Mg6 S2 Se3 Te1 (P3m1)
functional: DFT-LDA
me*: 0.21 m₀

rock-salt ScSb (Fm-3m)
functional: r2SCAN+rVV10
density of electronic states g(E) within roughly 0.2 eV on either side of the Fermi level: 0.147 states/eV per atom

Mo1 S4 W1 (P-6m2), uniaxial [0001] strain of +1%
functional: PET-OMAD-S+D3(BJ) (machine-learned potential)
cell volume per atom: 17 Å³/atom

Ge1 Ni2 Pt2 Si3 (Pm), +1.6% equibiaxial strain in (001)
functional: PBE+rVV10L
density of electronic states g(E) within roughly 0.2 eV on either side of the Fermi level: 0.233 states/eV per atom

PrN (Fm-3m), +1% biaxial strain in the (001) plane, other dimensions held
functional: DFT-LDA
density of electronic states g(E) within roughly 0.2 eV on either side of the Fermi level: 3.893 states/eV per atom
Fermi-surface average of vF: 0.606 10⁵ m/s
spin polarization near the Fermi level: 93.06 %
largest on-site spin moment: 1.698 μB

FeCoPdAu (Pmmm)
functional: EAM (force field)
remark: without LO-TO splitting
ω_max(Γ): 229 cm^-1

Cu1 Fe1 I4 (Cm), -4.5% equibiaxial strain in (001)
functional: rev-vdW-DF2
density of electronic states g(E) within roughly 0.2 eV on either side of the Fermi level: 1.091 states/eV per atom
spin polarization near the Fermi level: -32.27 %
largest on-site spin moment: 3.307 μB
E_strain: 22.80 meV/atom
⟨σ∥⟩ (tension positive): -2.744 GPa

Ga2 In1 P2 Sb1 (P3m1)
functional: r²SCAN
E_form: -0.2 eV atom⁻¹